Computed values

Ge3 N16 Si9 (P1) by PET-OMat-S (machine-learned potential) => atomic volume 11.2 Å3/atom
HfTiSiGe (Pmmm) by DFT (PBEsol) => calculated density 8.310 g/cm^3, mean NN distance 2.671 angstrom, length of lattice vector a 3.749 angstrom, lattice constant b 3.806 angstrom, c-axis length 4.580 angstrom, mean Hf-site bond distance (CN = 12) 2.869 angstrom